Calculations on AlInTaZr (P4mm, No. 99) with GGA-PBEsol yield a density of states N(E) averaged over approximately EF ± 0.4 eV of 0.527 states/eV per atom.